Calculations on monoclinic NbRb2CsSe3Te in Cm, monoclinic (under uniaxial strain of +3% in the [010] direction, other dimensions fixed) with PET-OMat-S (machine-learned potential) yield a lowest Γ-point phonon frequency excluding acoustic modes (imaginary reported as negative) of 26.79 cm-1. Calculations on Ag2SbGaO4 in P-3m1 with HSE06 yield a ΔEf of -0.8 eV/atom. Calculations on HfZr4 in I4/m with r2SCAN yield an atomic volume of 23 Å³/atom. With HSE06+D3(BJ), we obtain for trigonal SbSCl in P3m1, trigonal (remark: without LO-TO splitting) a highest Γ-point phonon frequency of 305 cm-1. With PET-OMat-S (machine-learned potential), we obtain for monoclinic Sc2SbAsSe6 in Pm, monoclinic a ΔEf of -0.9 eV/atom. With SOGGA, we obtain for orthorhombic Ga2Ta3Zr in Fmm2, orthorhombic a density of states within about 0.2 eV of the Fermi energy of 0.486 states/eV per atom. With evGW0@PBEsol, we obtain for GaNbF6 in Fm-3m a computed Eg^dir of 8.285 eV. Calculations on orthorhombic SiS2 in Pna2_1, orthorhombic (+0.75% (001) biaxial strain) with HISS yield a lowest Γ-point phonon frequency excluding acoustic modes (imaginary reported as negative) of 94.47 cm-1.